{"formula": "Sc2CoSi2(010) surface", "sg": "No. 12", "case": "7.8 Å film", "xc": "HSE06", "computed energy gap [eV]": 0.0}
{"formula": "TaPd2(100) surface", "sg": "No. 71", "case": "4.3 Å film", "xc": "HSE06", "computed energy gap [eV]": 0.0}
{"formula": "Nb2W3Mo4(0001) surface", "sg": "No. 164", "case": "16.6 Å film", "xc": "PBEsol", "workfunction [eV]": 4.1}
{"formula": "Pt7Sn", "sg": "No. 225", "case": "indium substituting for tin (In(Sn)), 1 in 4", "xc": "vdW-DF2", "electronic DOS in a window of about ±0.4 eV centered on the Fermi energy [states/eV per atom]": 1.198}